First-principles data

* LuIr₃B₂ [P6/mmm, #191], n-type conduction: r2SCAN + spin-orbit coupling (remark: The undoped crystal's own electrons and holes change the coefficient by 10 μV/K or more up to 10²¹ per cm³ at 300 K, up to 10²¹ at 600 K and up to 10²¹ at 900 K, and the second set's often at heavier doping and lower temperature too. Those values hang on the overlap, and on giving electrons and holes the same relaxation time. r2SCAN can close a real gap) Seebeck coefficient at 600 K and a carrier concentration of 1e+18 cm⁻³ -21 μV K⁻¹, Seebeck coefficient at 600 K and a carrier concentration of 1e+19 cm⁻³ -21 μV K⁻¹, Seebeck coefficient at 600 K and a carrier concentration of 1e+20 cm⁻³ -21 μV K⁻¹, Seebeck coefficient at 600 K and a carrier concentration of 1e+21 cm⁻³ -22 μV K⁻¹
* potassium lanthanum ferrocyanide (KLaFe(CN)₆) [P-31c, #163], n-type conduction: r2SCAN + spin-orbit coupling (remark: The electrons are so heavy that they may hop rather than move in bands, which the calculation assumes) Seebeck coefficient at 600 K and a carrier concentration of 1e+18 cm⁻³ -880 μV K⁻¹, Seebeck coefficient at 600 K and a carrier concentration of 1e+19 cm⁻³ -682 μV K⁻¹, Seebeck coefficient at 600 K and a carrier concentration of 1e+20 cm⁻³ -484 μV K⁻¹, Seebeck coefficient at 600 K and a carrier concentration of 1e+21 cm⁻³ -283 μV K⁻¹
* Ta₂CrB₂ [P4/mbm, #127], n-type conduction: r2SCAN + spin-orbit coupling (remark: The undoped crystal's own electrons and holes change the coefficient by 10 μV/K or more up to 10²¹ per cm³ at 300 K, up to 10²¹ at 600 K and up to 10²¹ at 900 K, and the second set's often at heavier doping and lower temperature too. Those values, of which some even have their sign reversed, hang on the overlap, and on giving electrons and holes the same relaxation time. r2SCAN can close a real gap) Seebeck coefficient at 600 K and a carrier concentration of 1e+18 cm⁻³ 5 μV K⁻¹, Seebeck coefficient at 600 K and a carrier concentration of 1e+19 cm⁻³ 5 μV K⁻¹, Seebeck coefficient at 600 K and a carrier concentration of 1e+20 cm⁻³ 4 μV K⁻¹, Seebeck coefficient at 600 K and a carrier concentration of 1e+21 cm⁻³ -12 μV K⁻¹
* thallium bismuth ditelluride (TlBiTe₂) [R-3m, #166], positive charge carriers (holes): HSE06 + spin-orbit coupling Seebeck coefficient at 600 K and a carrier concentration of 1e+18 cm⁻³ 25 μV K⁻¹, Seebeck coefficient at 600 K and a carrier concentration of 1e+19 cm⁻³ 125 μV K⁻¹, Seebeck coefficient at 600 K and a carrier concentration of 1e+20 cm⁻³ 140 μV K⁻¹, Seebeck coefficient at 600 K and a carrier concentration of 1e+21 cm⁻³ 74 μV K⁻¹
* AuAsTe [Pca2₁, #29], n-type conduction: r2SCAN + spin-orbit coupling (remark: The undoped crystal's own electrons and holes change the coefficient by 10 μV/K or more up to 10¹⁸ per cm³ at 600 K and up to 10¹⁹ at 900 K, and the second set's often at heavier doping and lower temperature too. Those values hang on the gap, and on giving electrons and holes the same relaxation time. r2SCAN usually makes a gap too narrow. HSE06 gives these bands a gap of 0.72 eV) Seebeck coefficient at 600 K and a carrier concentration of 1e+18 cm⁻³ -391 μV K⁻¹, Seebeck coefficient at 600 K and a carrier concentration of 1e+19 cm⁻³ -336 μV K⁻¹, Seebeck coefficient at 600 K and a carrier concentration of 1e+20 cm⁻³ -170 μV K⁻¹, Seebeck coefficient at 600 K and a carrier concentration of 1e+21 cm⁻³ -89 μV K⁻¹
* Cs₂Cd(SeO₃)₂ [R-3m, #166], positive charge carriers (holes): r2SCAN + spin-orbit coupling (remark: The holes are so heavy that they may hop rather than move in bands, which the calculation assumes) Seebeck coefficient at 600 K and a carrier concentration of 1e+18 cm⁻³ 871 μV K⁻¹, Seebeck coefficient at 600 K and a carrier concentration of 1e+19 cm⁻³ 673 μV K⁻¹, Seebeck coefficient at 600 K and a carrier concentration of 1e+20 cm⁻³ 474 μV K⁻¹, Seebeck coefficient at 600 K and a carrier concentration of 1e+21 cm⁻³ 274 μV K⁻¹
* Ba₂P₇Cl [P2₁/m, #11], positive charge carriers (holes): r2SCAN + spin-orbit coupling Seebeck coefficient at 600 K and a carrier concentration of 1e+18 cm⁻³ 639 μV K⁻¹, Seebeck coefficient at 600 K and a carrier concentration of 1e+19 cm⁻³ 441 μV K⁻¹, Seebeck coefficient at 600 K and a carrier concentration of 1e+20 cm⁻³ 248 μV K⁻¹, Seebeck coefficient at 600 K and a carrier concentration of 1e+21 cm⁻³ 74 μV K⁻¹
* C12H8FeN10 [C2/m], holes: r2SCAN + spin-orbit coupling Seebeck coefficient at 600 K and a carrier concentration of 1e+18 cm⁻³ 729 μV K⁻¹, Seebeck coefficient at 600 K and a carrier concentration of 1e+19 cm⁻³ 530 μV K⁻¹, Seebeck coefficient at 600 K and a carrier concentration of 1e+20 cm⁻³ 332 μV K⁻¹, Seebeck coefficient at 600 K and a carrier concentration of 1e+21 cm⁻³ 129 μV K⁻¹